Computed values

At the rev-vdW-DF2 level, the surface reaction Al(CH3)2_ads → Al(CH3)_ads + CH3_ads over Ru(10-11) (remark: this method missed its lab check) shows a reaction barrier measured from the adsorbed reactant of 0.02 eV. According to HSE06-D3(BJ)//r2SCAN+rVV10, the etch step *AlCl + *OH + HF(g) + HF(g) → *AlCl-F + HF(g) + H2O(g) (HF turning OH into H2O, with a second HF as the proton's relay) on chlorinated α-Al2O3(0001) (terminal Cl: 5.1 nm⁻², bridging OH: 5.1 nm⁻²) (lateral cell size: 1.37 nm²) (remark: not checked against measurements; the product is barely a minimum) has a backward barrier from the surface-bound products of 0.03 eV. According to r2SCAN-D4//ωB97X-D3(BJ), gaseous ZrF3 (name: zirconium trifluoride) (remark: not checked against measurements) has a first adiabatic ionization energy of 7.85 eV, a vertical EA of 0.80 eV, an EA_ad of 0.83 eV and a vertical detachment energy of the anion of 0.89 eV. At the vdW-DF2 level, H2S adsorbed on the clean NiSi(010) surface, indexed in the Pnma setting with b shortest (non-dissociative adsorption, θ = 0.89 nm⁻²) (remark: not checked against measurements; the thin slab distorts; the surface is metastable, as it has a lower form; at best metastable, as a reacted form is lower in r2SCAN+rVV10; a bond of the surface opens) shows an energy of adsorption, negative when adsorption is favorable of -0.12 eV. At the rev-vdW-DF2 level, the reaction cyclo[C(CH2CH3)(O)CHCHCHCH]* → CH3CH2C(O)CHCHCHCH* on Co(0001) shows a TS bond distance of the cleaving C–C bond of 2.06 angstrom, an imaginary frequency of the transition state (magnitude, rigid slab) of 188 cm⁻¹, a q_ads(TS), net Bader charge of -1.09 e and a ZPE correction to Ea,fwd of -0.05 eV. At the optB88-vdW//rev-vdW-DF2 level, the reaction cyclo[CH2CH2CH2CH2CH2]* → cyclo[CH2CH2CH2CH2CH]* + H* on Ni-terminated δ-Ni2Si(100) (axes b < a < c) (remark: not checked against measurements) shows a reaction energy for separately adsorbed reactants and products of 0.43 eV. According to ωB97X-D3(BJ), the gas-phase ligand exchange Ru(C2H5)Cp(CO)2 + AlCl3 → RuCpCl(CO)2 + Al(C2H5)Cl2 has a first reactant's reacting Ru–C bond length of 2.13 angstrom, a BO_Mayer(Ru–C) of the reacting bond in reactant 1 of 0.91, a net charge on the Ru atom in reactant 1 by Hirshfeld partitioning of 0.33 e, a length of the reacting Al–Cl bond in the second reactant of 2.07 angstrom, an Al-Cl Mayer BO (reacting bond, reactant 2) of 1.27 and a Hirshfeld charge of the aluminum atom in the second reactant of 0.54 e. According to ωB97X-D3(BJ), gaseous OsI2⁻ (quartet, anion of: osmium diiodide) has a Hirshfeld charge on Os of -0.26 e, a Hirshfeld charge per I atom of -0.37 e, a Hirshfeld spin population on the Os atom of 2.67 and a Hirshfeld spin on each I of 0.16. According to r²SCAN, an Mg atom inserted into amorphous Al2SiO5 (Fermi level in the centre of the gap) (remark: not checked against measurements; a learned potential made the glass) has a most stable charge state of 2 e. At the HSE06+rVV10 on r2SCAN+rVV10 geometries level, one Pt atom on free-standing pristine monolayer 1T-SnS2 (remark: the same calculation in r2SCAN+rVV10 missed its lab check) shows an Eb at the lowest-energy site, relative to the free atom (positive = bound) of 4.65 eV and a transition-state energy for penetration relative to the free atom of -2.42 eV. According to harmonic transition-state theory on optB88-vdW//rev-vdW-DF2, loss of one H atom from adsorbed CH4 to the surface, forming CH3* and H*, on Al-terminated RuAl(100) (remark: the same calculation in rev-vdW-DF2 missed its lab check on barriers) has a base-10 logarithm of the forward reaction rate constant in s⁻¹ at 200 °C of -4.7, a base-10 logarithm of the forward reaction rate constant in s⁻¹ at 300 °C of -2.1, a base-10 logarithm of the forward reaction rate constant in s⁻¹ at 400 °C of -0.3, a lg(k_rev/s⁻¹) at 300 °C, site-normalised, unit coverages of -1.5 and a log10 of the reactive sticking probability at 300 °C of -13.3. According to r2SCAN on r2SCAN+rVV10 geometries, a C atom (in C9H17HfN2; bonded to H, 2 C and Hf; one of 5 alike) of the adsorbed product of the step HfCp(NMe2)3 → Hf(C5H5)(NMe2)2* + NMe2* on bare TiN(100) (coverage 0.86 per nm²) (remark: the program warned about the relaxation's electronic state; the product may have lower forms) has a ground-state partial charge on C from Bader analysis of -0.23 e, a net Bader charge of the core-ionized carbon atom, core-hole charge included of -1.32 e, an increase in the adsorbate's Bader electron population with the core hole (an overestimate of the charge transfer) of 0.88 and a full span of initial-state C 1s XPS shifts within the set of like atoms (highest − lowest) of 0.09 eV. According to r2SCAN+rVV10, WOCl4 on clean Ge(100)-p(2×2) with buckled dimers (non-dissociative adsorption, θ = 0.78 nm⁻²) (remark: at best metastable, as a reacted form is lower in r2SCAN+rVV10) has an adsorbate net charge from Bader analysis of -0.85 e and a VL shift upon adsorption of 0.78 eV. At the ωB97M-V/C-PCM//B3LYP-D4 level, the aqueous reaction Si(NH2)2(NHSiH3)2 + H3PO4 → NH3 + Si(NH2)(NHSiH3)2(OP(O)(OH)2) (undissociated molecules at 1 mol/L in pure water, no explicit solvent) (remark: checked against only a few measurements) shows a ΔG at 25 °C of -63.2 kJ/mol. At the PBE0-D3(BJ)/SMD//B3LYP-D4 level, Si nitride Si-N bond cleavage by HF2⁻ (Si(NH2)3-NHSiH3 cluster, aqueous phase) (3 additional explicit H₂O, etchant at 1 mol L⁻¹, associative reaction path) (remark: this method missed its lab check; the change with temperature is unreliable; probably overstates the barrier, as another protonated group would leave first; ωB97M-V's Si-N barriers are far below those from measured etch rates) shows a log10 of the per-bond transition state theory rate in s⁻¹ at 80 °C in 1 M etchant of 4.3. According to ωB97X-D3(BJ), the gas-phase reaction HfCpCl3 + Si(O)(OSiH3)2 → Hf(OSi(OSiH3)2(cyclo[CHCHCHCHCH]))Cl3 (second reactant: a molecular model of a silanone, which is an Si=O; surface modeled: silica) (remark: the new group bends back onto the metal, which a surface may not allow) has a Hf···C distance for the cleaved bond in the product of 3.05 angstrom, a Mayer bond order of the broken Hf-C bond in the product of 0.29, a d(Hf–O) of the new bond in the product of 1.93 angstrom, a MBO of the newly formed Hf–O bond in the product of 1.05, a d(Si–C) of the new bond in the product of 1.88 angstrom and a MBO of the newly formed Si–C bond in the product of 0.95.